DFT results

Calculations on RuNiGe₂ (space group No. 11) with DFT-PBE yield a DOS near EF (about ±0.2 eV) of 0.415 states/eV per atom.

With vdW-DF, we obtain for a slab model of the (001) surface of iridium (~10 Å thick, outermost Ir replaced by Pt) a DOS near EF (about ±0.2 eV) of 1.158 states/eV per atom.

With DFT-r2SCAN, we obtain for the (11-20) surface of TaNbC (space group P3m1) (4.7 Å film) a DOS near EF (about ±0.2 eV) of 0.789 states/eV per atom.

With PBE+D3(BJ), we obtain for ordered Sn₀.₂₅Si₀.₂₅Ge₀.₅ (space group No. 160) (remark: doubtful) a DOS near EF (about ±0.2 eV) of 0.047 states/eV per atom.